Calculated properties

Formula, Space group, System, Theory, Result, expt.
monoclinic WZnSr2O6(010) slab, "P2_1/c, #14", -, DFT (r2SCAN), surface formation energy 1.01 J/m^2, -
CaTbGe3, P21/m, -, DFT (r2SCAN), atomic volume 22.7 Å³/atom, -
trigonal W4In3Se11, "P-3, #147", -, hybrid DFT (HSE06), calculated electronic band gap 1.44 eV, -
cubic Sc2O3, -, F interstitial (F_{i}), "r2SCAN, against HSE06's band edges", donor ionization energy 4.41 eV; acceptor level position above E_v 1.29 eV, -
cubic Bi4Lu4Ba7RbO24, "P-43m, #215", -, DFT (r2SCAN), magnetic moment 0.00 Bohr magnetons per atom, -
monoclinic Hf3Si3As2Te, "C2/m, #12", -, DFT (r2SCAN), formation energy -0.73 eV/atom, -
orthorhombic Zn3Cu2Ni2Ge, "Pmmn, #59", -, hybrid DFT (HSE06), calculated electronic band gap 0.00 eV, -
triclinic Mo6CaLi2Se8, "P-1, #2", -, DFT (r2SCAN), formation energy -0.91 eV/atom, -
trigonal Li3SbAs2O9, "P-3, #147", -, r2SCAN+rVV10, magnetic moment 0.00 Bohr magnetons per atom, -
orthorhombic WZnO4, "Cmcm, #63", -, r2SCAN+U, magnetic moment 0.00 Bohr magnetons per atom, -
L12 Al3V, -, -, DFT (r2SCAN), shear modulus G 70 GPa; modulus of elasticity 170 GPa, -
tetragonal Nb4N5(001) slab, "I-4m2, #119", slab: large, RPBE, RPBE ΔE_ads(*H) -0.94 eV; ΔE_ads(CO) at the RPBE level -0.46 eV; ΔE(*H) − ΔE(*CO) (GGA-RPBE) -0.48 eV, -
orthorhombic Al6Co5Mn, "Cmmm, #65", -, DFT (r2SCAN), atomic volume 11.7 Å³/atom, -
cubic MgK2Cl4, "Fd-3m, #227", -, r2SCAN+rVV10, shear modulus G 8 GPa; modulus of elasticity 21 GPa, -
hexagonal Ru6Ni29Pr7, "P-6, #174", -, DFT (r2SCAN), atomic volume 14.5 Å³/atom, -
tetragonal CaCu2B2O6, "I-42m, #121", -, hybrid DFT (HSE06), calculated electronic band gap 3.90 eV, -
monoclinic SnCd14Te16, "Cm, #8", anion: Te, r2SCAN+rVV10, ΔE_rxn for hydrolytic decomposition yielding H2Te 0.77 eV per H₂O, -
rhombohedral LuBiB2O6, "R-3, #148", -, DFT (r2SCAN), atomic volume 12.2 Å³/atom, -
Sc5Zr5N4, P-3m1, -, DFT-PBEsol, magnetic moment 0.00 Bohr magnetons per atom, -
orthorhombic Rb2GeBr4, "Pnma, #62", -, hybrid DFT (HSE06), calculated E_g (direct) 4.16 eV; calculated E_g (with SOC) 4.11 eV, -
WPtSi4, Cmce, (101) surface, DFT (r2SCAN), vacuum work function 4.75 eV, -
tetragonal CuNi2Fe, "P4/mmm, #123", -, DFT (r2SCAN), atomic volume 11.1 Å³/atom, -
NbIr, P4/mmm, -, DFT-PBEsol, shear modulus G 117 GPa; modulus of elasticity 309 GPa, Young's modulus = 268 GPa (L1_0)
Cu11Au7Si2, C2, -, DFT (r2SCAN), shear modulus G 32 GPa; modulus of elasticity 89 GPa, -